Q: What does DFT-PBE give for VTiTaC3 [I4mm] (-1.6% (001) biaxial strain)?
A: The density of states within about 0.2 eV of the Fermi level is 0.427 states/eV per atom, the energy relative to the unstrained cell is 11.85 meV/atom and the mean in-plane stress, positive in tension is -12.26 GPa.

Q: What does DFT-PBEsol give for CdGeP2 [R3m] (-3% biaxial strain in the (0001) plane)?
A: The density of states within about 0.2 eV of the Fermi level is 0.284 states/eV per atom, the energy relative to the unstrained cell is 15.37 meV/atom and the mean in-plane stress, positive in tension is -3.622 GPa.

Q: What does DFT-PBE give for CoCu2In [P4/mmm] (remark: doubtful)?
A: The density of states within about 0.2 eV of the Fermi level is 0.483 states/eV per atom.

Task: estimate the DFT (LDA) result for TlScTe2 [P4/mmm] (remark: doubtful).
Answer: density of states within about 0.2 eV of the Fermi level 0.644 states/eV per atom

Q: What does WC give for InGaTe3 [C2/m]?
A: The density of states within about 0.2 eV of the Fermi level is 0.205 states/eV per atom.

Task: estimate the DFT-PBE result for CoZnO2 [P3m1] (remark: not the ground state; doubtful).
Answer: density of states within about 0.2 eV of the Fermi level 0.139 states/eV per atom and spin polarisation near the Fermi level -89.69 %

Q: What does r2SCAN+rVV10 give for niobium arsenide [Fm-3m]?
A: The density of states within about 0.2 eV of the Fermi level is 0.859 states/eV per atom and the mean Fermi velocity is 5.722 10⁵ m/s.

Q: What does DFT-PBEsol give for CoPd2Ni [Cmmm]?
A: The density of states within about 0.2 eV of the Fermi level is 1.455 states/eV per atom, the mean Fermi velocity is 2.446 10⁵ m/s, the spin polarisation near the Fermi level is -75.99 % and the largest spin moment on one atom is 1.973 μB.

Q: What does r2SCAN+D3(BJ) give for TaZrTi2N4 [C2/m]?
A: The density of states within about 0.2 eV of the Fermi level is 0.401 states/eV per atom.

Task: estimate the DFT-PBE result for LiAg3Pd2H4 [Amm2] (ε = +2% along [100], all other strain components zero).
Answer: density of states within about 0.2 eV of the Fermi level 0.130 states/eV per atom, energy relative to the unstrained cell 1.094 meV/atom and uniaxial stress, positive in tension 1.764 GPa

Q: What does DFT-PBEsol give for beta-nickel monoaluminide?
A: The density of states within about 0.2 eV of the Fermi level is 0.413 states/eV per atom and the mean Fermi velocity is 7.360 10⁵ m/s.

In experiments on CrSb2 (Pnnm), the ordered moment is 1.94 μB (marcasite/loellingite type, for Cr, 4 K, neutron diffraction).
Q: What does TPSS give for marcasite chromium diantimonide (remark: not the ground state)?
A: The density of states within about 0.2 eV of the Fermi level is 0.517 states/eV per atom, the spin polarisation near the Fermi level is -89.10 % and the largest spin moment on one atom is 2.071 μB.

Task: estimate the DFT-r2SCAN result for BaLaTi2O6 [Fm-3m].
Answer: density of states within about 0.2 eV of the Fermi level 0.272 states/eV per atom, shear modulus (Hill average) 107.2 GPa, Young's modulus (Hill average) 270.9 GPa, elastic constant C11 340.4 GPa, elastic constant C12 117.0 GPa and elastic constant C44 104.2 GPa

Q: What does GFN1-xTB (tight binding) give for a sheet of NbSe2?
A: The density of states within about 0.2 eV of the Fermi level is 1.599 states/eV per atom.

Task: estimate the vdW-DF-cx result for MoW6Co [P-6m2].
Answer: density of states within about 0.2 eV of the Fermi level 1.280 states/eV per atom, spin polarisation near the Fermi level -9.04 % and largest spin moment on one atom 0.331 μB

Task: estimate the DFT (LDA) result for Zr2SeTe3 [P3m1] (on the lattice of Mo2SeTe3).
Answer: density of states within about 0.2 eV of the Fermi level 0.906 states/eV per atom